Calculated properties

| compound | symmetry | method | result |
|---|---|---|---|
| Fr2AgCl5 | I4mm | HSE06 | theoretical band gap E_g 1.0 eV |
| Sr₃RuN₃ | Cmcm, No. 63 | r2SCAN | CBM effective mass 1.50 m_e |
| MnRh2TeO8 | P2/m | HSE06 | theoretical energy gap for one spin direction 1.40 eV |
| BaVO₂(SeO₃)F | Pbca, No. 61 | r2SCAN | bulk modulus 44 GPa |
| Ba₈Ga₂Ge | C2/m, No. 12 | r2SCAN | second-order elastic constant C46 0.5 GPa |
| TaW₃ | R3̄m, No. 166 | r2SCAN | DOS at the Fermi level (SOC included) 0.32 per eV per atom; cohesion energy calculated with SO coupling 7.66 eV atom⁻¹ |
| bayerite aluminum hydroxide | P2₁/c, No. 14 | r2SCAN+rVV10 | density of states effective mass of holes 14 m_e; hole effective density of states (Nv) at 300 K 1.3e+21 cm⁻³; VB1–VB2 splitting 0.00 eV |
| BaC₆ | P6₃/mmc, No. 194 | r2SCAN | density of states at the Fermi level 0.21 per eV per atom |